Calculated properties

NbC (Fm-3m), in tension along [100], other stresses relaxed by r2SCAN (remark: past the first instability in r2SCAN) → shortest Nb-C distance (among the unstrained crystal's neighbours, at the highest stress) 2.2 Å, longest Nb-C distance (among the unstrained crystal's neighbours, at the highest stress) 2.58 Å